Calculated properties

Within the study of adsorption in HSE06 (starting from r²SCAN's structures), the (0001) surface of RhTi4Se8 (P-3m1) is found to have an E_ad of H using HSE06 of -0.17 eV.

Within the study of adsorption in HSE06 (starting from r²SCAN's structures), a (310)-oriented surface of monoclinic Cu₇Ge₂ (C2/m) is found to have an E_ad of H using HSE06 of -0.36 eV, an E_ad of S using HSE06 of -0.79 eV and an E_ads(H) − E_ads(S) (HSE06) of 0.43 eV.